{"compound": "RbMgH3", "space_group": "P63/mmc", "system": "temperature: 300", "method": "Boltzmann equation in r2SCAN", "lattice thermal conductivity anisotropy κ_max/κ_min at 300 K (r2SCAN)": 12.3, "mean phonon Γ/ω (r2SCAN, 300 K) [%]": 5.1, "proportion of κL due to wave-like phonon tunnelling at 300 K (Boltzmann equation, r2SCAN) [%]": 3.00}
{"compound": "CdMn5Al4As4Se6", "space_group": "Pm", "method": "Boltzmann equation in r2SCAN", "remark": "without scattering by spins", "lattice thermal conductivity anisotropy κ_max/κ_min at 300 K (r2SCAN)": 2.2, "smallest principal value of the lattice thermal conductivity tensor at 300 K calculated with the r²SCAN functional [W m⁻¹ K⁻¹]": 3.97, "direction-averaged lattice contribution to the thermal conductivity at 300 K from Boltzmann transport theory at the r2SCAN level [W m⁻¹ K⁻¹]": 6.09}
{"compound": "double perovskite TaHoEu₂O₆", "method": "Boltzmann equation in r2SCAN", "remark": "without scattering by spins", "lattice thermal conductivity anisotropy κ_max/κ_min at 300 K (r2SCAN)": 1.1, "smallest principal value of the lattice thermal conductivity tensor at 300 K calculated with the r²SCAN functional [W m⁻¹ K⁻¹]": 3.69, "direction-averaged lattice contribution to the thermal conductivity at 300 K from Boltzmann transport theory at the r2SCAN level [W m⁻¹ K⁻¹]": 3.96}
{"compound": "W₆ZrLi₈N₁₂", "space_group": "No. 12", "method": "Boltzmann equation in r2SCAN", "remark": "without scattering by electrons", "lattice thermal conductivity anisotropy κ_max/κ_min at 300 K (r2SCAN)": 9.3, "smallest principal value of the lattice thermal conductivity tensor at 300 K calculated with the r²SCAN functional [W m⁻¹ K⁻¹]": 5.51, "direction-averaged lattice contribution to the thermal conductivity at 300 K from Boltzmann transport theory at the r2SCAN level [W m⁻¹ K⁻¹]": 29.22}
{"compound": "Co₃Ca₂SrN₃", "space_group": "No. 131", "method": "Boltzmann equation in r2SCAN", "remark": "without scattering by spins", "lattice thermal conductivity anisotropy κ_max/κ_min at 300 K (r2SCAN)": 5.3, "smallest principal value of the lattice thermal conductivity tensor at 300 K calculated with the r²SCAN functional [W m⁻¹ K⁻¹]": 4.58, "direction-averaged lattice contribution to the thermal conductivity at 300 K from Boltzmann transport theory at the r2SCAN level [W m⁻¹ K⁻¹]": 17.80}